{"compound": "low-density amorphous InGaZnO4 (4.75 g/cm³)", "system": "O atom (bonded to 2 In and 1 Ga; 3.20 Å from the defect) at an O vacancy holding one H (charge +1; as H on metal; the missing O was bonded to 3 In; nearest metals In at 2.0 Å, In at 2.2 Å, In at 2.3 Å, Ga at 3.2 Å and Zn at 3.6 Å)", "method": "DFT-r2SCAN", "remark": "such values missed their lab check; a learned potential made the glass", "C_Q(¹⁷O) [MHz]": 4.63, "asymmetry parameter of the nuclear quadrupole interaction": 0.66}